{"formula": "MnCoPt3Ni3", "sg": "Pmmm", "case": "2 + 2 superlattice", "xc": "PET-OMat-S (machine-learned potential)", "E_f [eV atom⁻¹]": -0.2}
{"formula": "NbP4Re2W", "sg": "Pmm2, orthorhombic", "case": "2 + 2 superlattice", "xc": "PET-OMAD-S (machine-learned potential)", "E_f [eV atom⁻¹]": -0.5}
{"formula": "MnNiSeTe", "sg": "P3m1", "xc": "DFT-LDA", "E_f [eV atom⁻¹]": -0.1}
{"formula": "InGaSb2", "sg": "P3m1", "case": "1 + 1 superlattice", "xc": "r2SCAN meta-GGA", "E_f [eV atom⁻¹]": -0.2}
{"formula": "ordered W0.5Mo0.5SeS", "sg": "P-6m2, hexagonal", "case": "2 + 2 superlattice", "xc": "PBE+D3(BJ)", "E_f [eV atom⁻¹]": -0.8}
{"formula": "Al2BaLaSi2", "sg": "P6mm, hexagonal", "case": "1 + 1 superlattice", "xc": "PW91", "remark": "doubtful: it includes the strain energy of another functional's geometry", "E_f [eV atom⁻¹]": -0.4}
{"formula": "CoNiGeSi", "sg": "Pm", "xc": "PET-OMat-S (machine-learned potential)", "E_f [eV atom⁻¹]": -0.4}
{"formula": "chalcopyrite copper gallium sulfide", "xc": "DFT (PBE)", "E_f [eV atom⁻¹]": -0.6}
{"formula": "α-ferrous sulfate", "sg": "Cmcm, orthorhombic", "xc": "DFT (PBE)", "E_f [eV atom⁻¹]": -1.2, "experimental value": "formation enthalpy = -928.85 kJ/mol (298 K)"}
{"formula": "BiSbSeTe2", "case": "sheet", "xc": "MACE-MPA-0+D3(BJ) (machine-learned potential)", "E_f [eV atom⁻¹]": -0.2}
{"formula": "BeFeNiSi", "sg": "F-43m, cubic", "xc": "SevenNet-0 (machine-learned potential)", "E_f [eV atom⁻¹]": -0.5}
{"formula": "ordered Hf0.5Zr0.5V2", "sg": "Pmma, orthorhombic", "case": "2 + 2 superlattice", "xc": "DFT (PBEsol)", "remark": "doubtful: it relaxed to a cell whose proportions differ from the given one's by over 8%", "E_f [eV atom⁻¹]": 0.0}